Calculated properties

- Nb₂CuSn [#123]: SevenNet-l3i5 (machine-learned potential) C44 68.76 GPa, νH 0.380
- Sn₄SeS₅ [#6]: MACE-MPA-0 (machine-learned potential) (remark: doubtful: it includes the strain energy of another functional's geometry) ΔE_mix vs. R3̄m Sn₂Se₃ and R3̄m Sn₂S₃ -0.957 meV per atom